amorphous oxide with a metal composition of In:Ga:Zn = 3:2:1, O atom (bonded to 2 In, 1 Ga and 1 Zn; 2.86 Å from the defect) at an O vacancy holding one H (charge +1; as H on metal; the missing O was bonded to 2 In and 1 Zn; nearest metals In at 1.9 Å, Zn at 2.3 Å, In at 2.6 Å, Ga at 2.9 Å and Ga at 3.3 Å) by DFT-r2SCAN (remark: such values missed their lab check; a learned potential made the glass; includes a lasting rearrangement of the glass) -> ¹⁷O quadrupole coupling C_Q (eQV_zz/h) 1.70 MHz, EFG asymmetry parameter η 0.81
amorphous oxide with a metal composition of In:Ga:Zn = 1:4:1, O atom (of a hydroxyl; neighbours Ga at 1.96 Å (which has 5 O), In at 2.26 Å (6 O); H at 0.993 Å; 0.99 Å from the defect) at interstitial H (charge -1; as a hydroxyl; nearest metals Ga at 2.6 Å, In at 2.7 Å, In at 2.8 Å, In at 2.9 Å and Zn at 2.9 Å) by LAK on r²SCAN geometries (remark: such values missed their lab check; a learned potential made the glass; metals trap two of the electrons, and in HSE06 such forms are almost never as stable as charge +1; includes a lasting rearrangement of the glass) -> ¹⁷O quadrupole coupling C_Q (eQV_zz/h) -4.74 MHz, EFG asymmetry parameter η 0.25